Computed values

Compound & Case & Theory & Remark & Smallest bonded Hf–O distance [Å] & d$_{max}$(Hf–O) [Å] & Smallest bonded Hf–F distance [Å] & d$_{max}$(Hf–F) [Å] & Hafnium–nitrogen bond distance to the adsorbate [Å] \\
\hline
a-HfO$_2$ (6.7 F/nm²) & surface Hf atom (bonded to 3 O and 4 F, and to N of the adsorbate; 2.6 Å below the adsorbate-free surface's top heavy atom) beside intact adsorbed Hf(NMe2)4, adsorbed at an areal density of 0.84/nm² & r2SCAN+rVV10 & one small patch, and a learned potential made the glass; the surface is metastable, as it has a lower form & 2.01 & 2.05 & 2.22 & 2.64 & 2.38 \\